Calculated properties

- Ge1 Y1 (space group Cmcm), on the lattice of ScGe: DFT (PBEsol) (remark: doubtful) average band velocity magnitude at EF 4.681 10⁵ m/s
- C2 Cr1 Mo1 Te2 (space group P2/m): DFT (PBEsol) D(E) averaged from about 0.2 eV below to about 0.2 eV above EF 0.451 states/eV per atom
- Fe1 Mn1 O8 W2 (space group C2/m): PBE+U formation energy from the elements -2.0 eV/atom
- In1 N6 Sc3 Y2 (space group Cm), -2.4% biaxial strain in the (001) plane: DFT (PBE) hole effective mass (harmonic mean over directions) 0.397 mₑ, strain energy 18.87 meV atom⁻¹, average in-plane stress (σxx + σyy)/2 (tensile > 0) -9.946 GPa
- Ge2 Hf1 Ti1 (space group Pmmn): WC volume 17 Å³/atom
- As4 In5 P1 (space group I-4m2), +4.5% biaxial strain in the (001) plane: optB86b-vdW strain energy 22.25 meV atom⁻¹, average in-plane stress (σxx + σyy)/2 (tensile > 0) 2.700 GPa
- Br2 Ge1 I1 Rb1 (space group P4/mmm), at 4 GPa: DFT (r2SCAN) volume 31 Å³/atom
- CaCu5-type YCu5 (space group P6/mmm), -0.5% biaxial strain in the (0001) plane: revTPSS (remark: doubtful: the average over energy may be far from the value at the Fermi level itself, and can even change the other way) D(E) averaged from about 0.2 eV below to about 0.2 eV above EF 0.554 states/eV per atom
- La2FeAlO6 (space group R-3), -4.5% uniaxial strain along [0001]: TPSS magnetization M 0.1 μB/atom
- Mo5 W2 (space group C2/m), -1.5% uniaxial strain along [001], other dimensions held: DFT-LDA D(E) averaged from about 0.2 eV below to about 0.2 eV above EF 0.569 states/eV per atom
- Co1 Fe2 Mn1 (space group Pmmm), -2.25% uniaxial strain along [100]: WC D(E) averaged from about 0.2 eV below to about 0.2 eV above EF 0.935 states/eV per atom, average band velocity magnitude at EF 2.619 10⁵ m/s, DOS spin polarization near EF 54.80 %, largest atomic spin magnetic moment 2.514 μ_B
- ScTaSe2Te2 (space group P-6m2): rev-vdW-DF2 volume 26 Å³/atom